cyclo[CH2CH2CH2CH2CHCH]* on W(110); rev-vdW-DF2; nearest surface W distance from adsorbate C 2.19 Å; nearest surface W distance from adsorbate H 1.96 Å; longest carbon-hydrogen bond length in the adsorbate 1.18 Å; longest C-C bond length in the adsorbate 1.54 Å